{"compound": "LuSe2", "space_group": "P4/nmm", "method": "DFT-r2SCAN", "intermediate-to-maximum principal plasma frequency ratio": 1, "solar absorptance of a flat surface [%]": 46, "plasmonic quality factor −ε_1/ε_2 at 1064 nm": 6.11, "R(1064 nm) [%]": 72, "absolute reflectance anisotropy between polarizations at 1064 nm [points]": 69}
{"compound": "Na3Cu3SeS2", "space_group": "No. 63", "method": "r²SCAN+rVV10", "G-modulus [GPa]": 28}
{"compound": "Mg2AsN3", "space_group": "No. 36", "method": "r²SCAN with independent particles and HSE06's gap, at 589 nm", "birefringence Δn at 589 nm for a photon energy below the direct gap": 0.034, "refractive index at 589 nm (for photon energies below the direct gap)": 2.10}
{"compound": "NaLi2Ba3Ag2Po2Te6", "space_group": "No. 35", "method": "r²SCAN+rVV10", "minimum principal-axis plasma energy ħω_p,min [eV]": 0.04, "intermediate-to-maximum principal plasma frequency ratio": 0.98, "solar absorptance of a flat surface [%]": 51, "luminous transmittance in daylight (10 nm film) [%]": 85, "plasmonic quality factor −ε_1/ε_2 at 633 nm": 0.00, "R(633 nm) [%]": 45}
{"compound": "SiB4O8", "space_group": "No. 32", "method": "DFT-HSE06", "theoretical E_gap [eV]": 9.45}
{"compound": "AgCoO2", "space_group": "P63/mmc", "method": "a photodiode's simulation (drift-diffusion, with HSE06's gap and AMSET on r²SCAN+U's bands)", "remark": "for evenly absorbed light, since the calculation absorbs none", "photodiode cut-off frequency [GHz]": 3.53, "J_sat [A/cm²]": 1046.1}
{"compound": "Co3InSnS2", "space_group": "R-3m", "system": "(01-15) surface, no spin", "method": "DFT-r2SCAN", "surface energy per unit area [J m⁻²]": 1.07}
{"compound": "CaZn2Al2", "space_group": "I4/mmm", "method": "DFT-r2SCAN", "mass density [g/cm³]": 3.94, "ΔE vs. competing phases [meV per atom]": -36, "cohesive energy of the solid [eV/atom]": 2.78, "density of states at the Fermi energy [per eV per atom]": 0.34}
{"compound": "NaAuO2", "space_group": "No. 63", "method": "DFT-r2SCAN", "theoretical E_gap [eV]": 1.61}
{"compound": "Co4Ge3Sb6Se3", "space_group": "R-3", "method": "DFT-r2SCAN", "ΔE_f [eV/atom]": -0.19}
{"compound": "Li2MgCrRe2B6P12", "space_group": "No. 8", "system": "temperature: 300", "method": "Boltzmann equation in the hybrid HSE06", "direction-averaged lattice thermal conductivity κ_lat at room temperature from the HSE06 phonon BTE [W/m·K]": 11.27, "lattice thermal conductivity along the least conductive direction at room temperature (BTE, HSE06) [W/m·K]": 2.58, "max/min LTC anisotropy at room temperature (DFT-HSE06 + BTE)": 6.14, "HSE06 mean relative line width of the phonon modes at room temperature from the Peierls-Boltzmann equation [%]": 0.59, "wave-like tunneling fraction of κ_L at room temperature from the Boltzmann transport equation with HSE06 [%]": 3.67}
{"compound": "LaTeCl", "space_group": "P4/nmm", "system": "carriers: electrons, per-atom: 0.1", "method": "DFT-r2SCAN", "r2SCAN-calculated critical temperature for superconductivity at an electron doping level of 0.1 per atom [K]": 0.0, "T_c (anisotropic, r2SCAN, 0.1 e⁻/atom doping) [K]": 0.0, "EPC constant λ at an n-type doping level of 0.1 electrons/atom (r2SCAN)": 0.23, "α²F-weighted log-average phonon energy from r2SCAN with 0.1 excess electrons per atom [meV]": 10.1}
{"compound": "AuCu3-type ThSn3", "space_group": "Pm-3m", "method": "DFT-r2SCAN", "ΔE_f [eV/atom]": -0.42}
{"compound": "CuSc2Te4", "space_group": "No. 227", "method": "DFT-r2SCAN", "magnetic moment [μ_B/atom]": 0.00}
{"compound": "RuI2", "space_group": "No. 164", "method": "r²SCAN+rVV10", "volume [Å^3/atom]": 28.4}
{"compound": "SrPb2SeS2", "space_group": "No. 71", "system": "start: r²SCAN, carriers: holes", "method": "G0W0 from r²SCAN, with spin-orbit coupling where it matters, at 300 K", "valence-band density of states mass from G₀W₀ [m_0]": 0.75}
{"compound": "Fe2NiPd(001) surface", "space_group": "No. 123", "method": "DFT-r2SCAN", "surface energy per unit area [J m⁻²]": 2.04}
{"compound": "CaBi3O6", "space_group": "No. 148", "method": "DFT-r2SCAN", "ΔE_f [eV/atom]": -1.56}
{"compound": "TaAlC2", "space_group": "No. 122", "method": "DFT-r2SCAN", "theoretical E_gap [eV]": 0.72}
{"compound": "MgCdS2", "space_group": "P3m1", "method": "DFT-HSE06", "theoretical E_gap [eV]": 2.64}
{"compound": "Si3F10", "space_group": "P1", "method": "DFT-r2SCAN", "theoretical Kane parameter E_p for the transition across the lowest direct bandgap [eV]": 3.08}
{"compound": "HfMoTc2", "space_group": "No. 225", "method": "phonons alone in r²SCAN, at 300 K", "r2SCAN electron mean free path at room temperature [nm]": 19.9}
{"compound": "GaVO4", "space_group": "R3c", "method": "DFT-r2SCAN", "mass density [g/cm³]": 3.41, "ΔE vs. competing phases [meV per atom]": 26, "cohesive energy of the solid [eV/atom]": 5.45}
{"compound": "Se5S", "space_group": "No. 15", "method": "r²SCAN+rVV10", "ΔE_f [eV/atom]": 0.04}
{"compound": "Ti6Si2N", "space_group": "P-62m", "method": "DFT-PBEsol", "magnetic moment [μ_B/atom]": 0.00}
{"compound": "Ra3Sc2IrO9", "space_group": "No. 164", "method": "DFT-r2SCAN", "compression modulus [GPa]": 117}
{"compound": "Zn3BeSe4", "space_group": "No. 121", "method": "r²SCAN+rVV10", "mass density [g/cm³]": 5.16, "ΔE vs. competing phases [meV per atom]": 9, "cohesive energy of the solid [eV/atom]": 3.32}
{"compound": "Si13Se2", "space_group": "No. 115", "method": "DFT-HSE06", "theoretical E_gap [eV]": 0.80}
{"compound": "TiTaRe2", "space_group": "No. 225", "method": "DFT-PBEsol", "mass density [g/cm³]": 16.27, "ΔE vs. competing phases [meV per atom]": -11, "density of states at the Fermi energy [per eV per atom]": 0.50}
{"compound": "Cu9Au5", "space_group": "R-3m", "system": "(0001) surface", "method": "DFT-r2SCAN", "E_vac − E_F [eV]": 4.48}
{"compound": "InCTe", "space_group": "No. 187", "method": "DFT-HSE06", "theoretical direct band gap [eV]": 0.10}
{"compound": "ZnCoS2", "space_group": "No. 160", "system": "temperature: 300", "method": "Boltzmann equation in r²SCAN+rVV10", "r2SCAN BTE mode-averaged phonon linewidth normalized by frequency at room temperature [%]": 1.19, "wave-like tunneling fraction of the lattice thermal conductivity at room temperature from the Boltzmann transport equation with r2SCAN [%]": 0.41}